With r2SCAN+rVV10, we obtain for the reaction Si2H6(g) → SiH3* + SiH3* (dissociative adsorption; SiH3 goes to the In atom and SiH3 to the Sb atom) at two bonded surface atoms (bare In and bare Sb) on unpassivated clean InSb(110) surface (1.80 nm² supercell) a Si-In distance at the transition state (a bond that the reaction forms) of 2.82 Å, a Si-Sb distance at the transition state (a bond that the reaction forms) of 2.73 Å, a Si-Si distance at the transition state (a bond that the reaction breaks) of 2.68 Å and a lower bound on the transition state's imaginary frequency of 313 cm-1.